compound	symmetry	system	theory	remark	result
NiB4	R-3m	-	HSE12s	-	electronic density of states near the Fermi level (within about 0.2 eV) 0.103 states/eV per atom
PdTeSe (010)	P2_1/m	11.7 Å film	r2SCAN+SOC	-	electronic density of states near the Fermi level (within about 0.2 eV) 0.459 states/eV per atom
HfZrCoNi (110)	Amm2	7.6 Å film	HSE12s	-	electronic density of states near the Fermi level (within about 0.2 eV) 0.651 states/eV per atom
HfNbMnCo (110)	F-43m	6.5 Å film	DFT (r2SCAN)	-	electronic density of states near the Fermi level (within about 0.2 eV) 0.839 states/eV per atom; spin polarization near the Fermi level -22.34 %; maximum site-projected spin moment 3.547 μB
HfZr2Ag	-	(110) surface slab, about 9 Å thick, with Ti for the outermost Zr	DFT-PBEsol	-	electronic density of states near the Fermi level (within about 0.2 eV) 1.190 states/eV per atom; spin polarization near the Fermi level 37.91 %; maximum site-projected spin moment 0.997 μB
La2CrGa6	Fm-3m	(110) surface, 9.4 Å film	DFT (r2SCAN)	not the ground state	electronic density of states near the Fermi level (within about 0.2 eV) 0.450 states/eV per atom; spin polarization near the Fermi level 2.29 %; maximum site-projected spin moment 3.755 μB
IrAl6Si2 (10-10)	P-62m	17.3 Å film	DFT (r2SCAN)	-	electronic density of states near the Fermi level (within about 0.2 eV) 0.195 states/eV per atom
Ba2Pt6GaAs (11-20)	R-3m	13.4 Å film	BEEF-vdW	-	electronic density of states near the Fermi level (within about 0.2 eV) 0.459 states/eV per atom